{"formula": "LuV0.25Rh0.75O3", "sg": "Pnma, no. 62", "case": "chemically disordered alloy", "xc": "r2SCAN+U", "atomic volume [A^3/atom]": 11.0}
{"formula": "Cu2HgGe0.267Sn0.733S4", "sg": "I-42m", "case": "random alloy", "xc": "r²SCAN", "atomic volume [A^3/atom]": 20.9}